| Crystal | Case | Functional | Remark | Result |
|---|---|---|---|---|
| near-interface dangling-bond defect on a Si atom bonded to three O atoms, in SiO2 on (001) silicon (model 2) | 2.6 Å into the amorphous SiO2 from interface 1, total charge 0, reaction: Si-Cl + H2O → Si-OH + HCl | HSE06 | one path at one site in one model; not checked against measurements | forward activation energy 1.07 eV; Ea,rev 1.48 eV; reaction energy ΔEr (EFS − EIS) -0.41 eV |
| a Ge dangling bond (backed by two Si and one Ge) near the interface of SiO2 on relaxed Si0.5Ge0.5(001) | 0.5 Å into the Si0.5Ge0.5 from interface 2, total charge 0, reaction: Ge-H + HCl → Ge-Cl + H2 | HSE06 | one path at one site in one model; the start differs between HSE06 and r2SCAN; not checked against measurements | forward activation energy 1.42 eV; reaction energy ΔEr (EFS − EIS) 0.29 eV |